Crystal	Symmetry	Method	Volume [A^3/atom]
AuPd₂Pt	P4/mmm	rMS-RPBEl	15.3